Computed values

Formula	System	Method	Remark	Optical permittivity along a	Optical permittivity along b	Optical permittivity along c
perovskite CaTiO3 with 2 Zr for Ti in 8 formula units	one quasi-random cell, stress-free, space group P21, pseudocubic axes a ≤ b ≤ c	PBEsol on r²SCAN+rVV10 geometries	this method missed its lab check; functionals give different space groups	5.75	5.68	5.54
SrHfO₃ in its perovskite form	film orientation (001), biaxial strain 0%, space group Pnma (No. 62), pseudocubic frame with a ≤ b	PBEsol on r²SCAN+rVV10 geometries	this method missed its lab check	4.44	4.42	4.44
coherent, periodic (110) multilayer of perovskite-phase SrTiO₃ and SrZrO₃	repeat unit of 1 then 1 cation layers, unstressed, symmetry P21, pseudocubic cell with b ≥ a	PBEsol on r²SCAN+rVV10 geometries	this method missed its lab check	5.18	5.20	4.85